According to r²SCAN, an O atom (bonded to 2 Ga and 1 Zn; 2.59 Å from the defect) at interstitial H (charge +1; as a hydroxyl; nearest metals Ga at 2.6 Å, Zn at 2.7 Å, In at 2.7 Å, In at 3.0 Å and In at 3.0 Å) in amorphous InGaZnO4 (cooled at 270 K/ps) (remark: such values missed their lab check; a learned potential made the glass; includes a lasting rearrangement of the glass) has a ¹⁷O C_Q of 4.96 MHz and a η (EFG) of 0.69.